{"formula": "Cu2GeNb2Si", "sg": "#99", "xc": "r2SCAN", "mean atomic volume [Å³ per atom]": 14.3}
{"formula": "Ba16OSe15", "sg": "Im-3m", "xc": "HSE06", "mean atomic volume [Å³ per atom]": 35.6}
{"formula": "Pt3Rh13Ta4", "sg": "#123", "xc": "r2SCAN", "mean atomic volume [Å³ per atom]": 14.5}
{"formula": "SrZn15SeS15", "sg": "Pmc21", "xc": "r2SCANh", "mean atomic volume [Å³ per atom]": 20.5}
{"formula": "F3O3SbSe", "sg": "#147", "xc": "vdW-DF-cx", "mean atomic volume [Å³ per atom]": 14.8}
{"formula": "P2SnZn", "sg": "#164", "xc": "r2SCAN+rVV10", "mean atomic volume [Å³ per atom]": 22.3}
{"formula": "Mn2O12PbTi3", "sg": "#113", "xc": "r2SCAN+U", "mean atomic volume [Å³ per atom]": 10.6}
{"formula": "Mo3Na2Ni2O12", "sg": "#15", "xc": "r2SCAN+U", "mean atomic volume [Å³ per atom]": 14.2}
{"formula": "Al3CdSb3Te", "sg": "#25", "xc": "r2SCAN", "mean atomic volume [Å³ per atom]": 30.7}
{"formula": "BCo35NO35", "sg": "#6", "xc": "r2SCAN+U", "mean atomic volume [Å³ per atom]": 11.7}
{"formula": "HfPd2", "sg": "#139", "xc": "r2SCAN", "mean atomic volume [Å³ per atom]": 16.8}
{"formula": "NaLiSc2Te4", "sg": "P3m1", "xc": "r2SCAN+rVV10", "mean atomic volume [Å³ per atom]": 27.1}